Computed values

Formula & Symmetry & Case & expt. & Theory & Remark & Result \\
\hline
AgCuAl2 & P4mm, no. 99 & under uniaxial strain of -3% in the [100] direction & - & DFT (PBEsol) & - & unit-cell edge length c 7.701 Å; theoretical density 6.350 g/cc; ⟨d_NN⟩ 2.636 Å; minimum first-shell distance around Ag 2.717 Å; maximum distance from Ag to its first-shell neighbors 2.818 Å; mean lateral strain ε_lat 1.116 % \\
Ga2ScInO6 & R3, no. 146 & under biaxial strain of -2% in the (0001) plane & - & HSE06 hybrid DFT & - & computed bandgap 4.74 eV \\
VCr3Si4 & R3, no. 146 & - & - & DFT (PBEsol) & - & formation energy per atom -0.40 eV per atom \\
MgAg2In & Fm-3m & -3% uniaxial strain along [111] & - & PET-MAD-S 1.6 (machine-learned potential) & - & strain-induced change in total energy 7.234 meV/atom; uniaxial stress (tension positive) -4.319 GPa \\
Hf3Ti2N5 & I4/mmm, no. 139 & - & - & DFT (PBE) & - & DOS near E_F (about ±0.2 eV) 0.379 states/eV per atom \\
PbGeSi2O8 & C2/m, no. 12 & - & - & SevenNet-0 (machine-learned potential) & - & atomic volume 9.9 A^3/atom \\
HfPtSe3Te & - & sheet, -0.8% biaxial strain in its plane & - & DFT (PBE) & doubtful & DOS near E_F (about ±0.2 eV) 0.173 states/eV per atom \\
ScB4Al3N8 & Pm, no. 6 & - & - & PET-OMAD-S+D3(BJ) (machine-learned potential) & - & bulk modulus K 228 GPa \\
wurtzite GaP & P63mc, no. 186 & - & GaP (zincblende, F-43m): Debye temperature = 460 K (0 K) & DFT (PBE) & - & θ_D from elastic constants 423.7 K \\
PdBi2MnO6 & C2/c, no. 15 & - & - & PBE+U & - & computed k-mesh bandgap (can be wider than the actual bandgap, values under 0.1 eV given as 0) 0.84 eV \\
CsCoSn3O8 & Cm & - & - & r2SCAN meta-GGA & - & magnetization M 0.31 μB/atom \\
SnSi7 & P-43m, no. 215 & under biaxial strain of +0.5% in the (001) plane & - & DFT (PBE) & - & atomic volume 22.3 A^3/atom \\
HfTaTi6Si8 & Pmm2 & - & - & DFT (PBE) & doubtful: it includes the strain energy of another functional's geometry & formation energy per atom -0.47 eV per atom \\
Sr2PdAu3Ge4 & Ibam, no. 72 & Ibam chemical order, 25% hetero-pairs & - & DFT (PBEsol) & - & atomic volume 20.6 A^3/atom \\
GeSi2C2Sn & P3m1, no. 156 & - & - & DFT (PBEsol) & - & atomic volume 15.5 A^3/atom \\
δ-VN & - & same cell size and shape as VO & - & DFT (PBE) & - & magnetization M 0.00 μB/atom \\